crystal  symmetry  system  functional  remark  result
Fe2CoPtB2  Fmm2  (110) surface, 7.4 Å film  DFT-HSE06  doubtful: it includes the strain energy of another functional's geometry  surface energy per unit area 1.76 J/m²
RbMgBiCl6  P312  neutral Ar interstitial, 27-atom cell, from the pure elements  LAK  doubtful: it includes the strain energy of another functional's geometry  defect formation enthalpy ΔHf 0.28 eV
tetragonal Fe2GaSi  P4/mmm  Zn-on-Si substitution (ZnSi), 1 in 8  HISS  -  DOS within ~0.4 eV of EF 0.242 states/eV per atom; spin polarization P close to the Fermi level 0.90 %; largest on-site spin moment 2.578 μB
triclinic Cd3Hg3SeTe5  P1  neutral Cd-site vacancy (VCd) (site 3 of 3), 24-atom cell, from the pure elements  DFT (LDA)  doubtful: it includes the strain energy of another functional's geometry  defect formation enthalpy ΔHf 2.68 eV
MgY2Ag  P4/mmm  -  DFT-PBEsol  -  ΔHf -0.21 eV per atom
tetragonal Y4BiTe3  I4/mmm  (100) facet, 15.3 Å film  SOGGA  -  DOS within ~0.2 eV of EF 0.492 states/eV per atom
Pd4Au7  P-1  -  DFT-PBEsol  -  DOS within ~0.4 eV of EF 0.485 states/eV per atom
monoclinic In4AlP2Sb3  Cm  (010) facet, 6.5 Å film  EV93  -  electron affinity 4.00 eV